Computed values

## WSeTe in P63mc, free-standing 2D crystal, 2 layers
r2SCAN results
remark: doubtful
E_vac − E_CBM: 3.3 eV